Simulation summary

* Ga$_2$NiRhLa(100) surface (P4/nmm, #129), 4.3 Å film: PBEsol calculated electronic band gap 0.00 eV
* AgCu$_3$Zr$_2$Si$_4$ (C222, #21): r²SCAN calculated electronic band gap 0.00 eV
* HgP$_2$(100) surface (Pna2$_1$, #33), 19.6 Å film: HISS calculated electronic band gap 2.14 eV
* AuIrSr$_4$(101) surface (P4/mmm, #123), 16.9 Å film: LDA calculated electronic band gap 0.00 eV
* bismuth oxide (P31c, #159): r²SCAN calculated electronic band gap 1.95 eV [observed: Bi2O3 (phase not stated): band gap = 2.8 eV (300 K, direct)]
* CuGeNO (Pmc2$_1$, #26): PBEsol+D3(BJ) calculated electronic band gap 0.88 eV
* ordered Ta$_{0.5}$Nb$_{0.5}$W$_3$(010) surface (Imm2, #44), 11.2 Å film: HSE06 calculated electronic band gap 0.00 eV
* Ti2NbGe6, (001) film, about 14 Å thick ({0001} on the underlying hexagonal axes), with Mo for the outermost Ti: optB88-vdW calculated electronic band gap 0.00 eV